DFT results

substrate-free Hf0.5Zr0.5O2 film 8 cation layers thick, cut parallel to the (-101) plane of the monoclinic P21/c crystal, Hf/Zr alternating plane by plane, εxx = εyy = +1.5%, unpassivated
functional: one-shot HSE06 on r2SCAN+rVV10 orbitals and geometries
remark: not checked against measurements; the k-mesh can miss a band edge
E_vac − E_CBM(bulk) averaged over both faces: 1.80 eV

unsupported 12-cation-layer HfO2 (100) slab cleaved from the tetragonal P42/nmc phase, orientation given in the axes of a 3.6 × 3.6 × 5.2 Å cell, both faces clean
functional: one-shot HSE06 on r2SCAN+rVV10 orbitals and geometries
remark: not checked against measurements; it may have no barrier to the lower form; only metastable; the k-mesh can miss a band edge
depth of the bulk conduction band minimum below the higher of the two surface vacuum levels: 1.53 eV
E_vac − E_CBM(bulk) at the face with the lower vacuum level: 0.57 eV

substrate-free ZrO2 film 5 cation layers thick, cut parallel to the (111) plane of the monoclinic P21/c crystal, 4 O replaced by 2 F apiece on each surface per 49 Å² cell
functional: r2SCAN+rVV10
remark: not checked against measurements; the k-mesh can miss a band edge
E_vac − E_CBM(bulk) averaged over both faces: 5.63 eV

isolated TiO2(110) slab of 2 cation planes built from the α-PbO2-like Pbcn phase, orientation given in the axes of a 4.5 × 5.5 × 4.9 Å cell, both faces clean
functional: r2SCAN+rVV10
remark: not checked against measurements; the k-mesh can miss a band edge
E_vac − E_CBM(bulk) averaged over both faces: 4.22 eV